Computed values

Compound, Space group, System, Functional, Remark, Result
IGZO, "P2/m, No. 10", "pair made of the indium vacancy and aluminum incorporated on the zinc sublattice, Ga and Zn ordered in rows, charge -1, spin 1/2, on the In site with 6 O at a mean 2.19 Å, about Cs symmetry, nucleus: In with 6 O at 2.10 to 2.28 Å, 2.22 Å from the atom with the most spin, mean of 2 alike", HSE06, the isotropic part lacks core polarization, Fermi contact hyperfine parameter a of ¹¹⁵In -78.8 MHz; axial hyperfine parameter b for indium-115 (with A∥ = a + 2b) -2.14 MHz
low-cristobalite SiO₂(101) with 4.9 single silanol groups per square nanometre, -, "reaction B-O-H* + HfCl4 → B-O-HfCl3* + HCl (next cycle's ligand exchange; following O-H* + BCl3 → O-BCl2* + HCl and then O-BCl2* + H2O → O-BCl(OH)* + HCl and then O-BCl(OH)* + H2O → O-B(OH)2* + HCl; the grafted B is bonded to one O of the surface), A = 1.63 nm² per surface cell", RPBE//r²SCAN+rVV10, r2SCAN+rVV10 missed its lab check on barriers, "forward reaction barrier from the adsorbed state 0.68 eV; saddle-point energy relative to the separated reactants 0.82 eV; reverse barrier from the adsorbed products 0.31 eV; overall reaction barrier, maximum energy rise from any state to a subsequent state, including product desorption 0.82 eV"